r2SCAN+rVV10 run on α-cristobalite SiO2(101) with 4.9 single silanols per nm², reaction O-Mn(iPr-amd)* + NH3 → O-Mn(NH2)* + HiPr-amd (co-reactant's ligand exchange; following O-H* + Mn(iPr-amd)2 → O-Mn(iPr-amd)* + HiPr-amd; the grafted Mn is bonded to one O and one OH of the surface; iPr-amd = N,N'-diisopropylacetamidinato), 1.63 nm² cell finished: Bader charge of reacting Mn (TS) = 1.45 e, Bader charge of reacting H (TS) = 0.51 e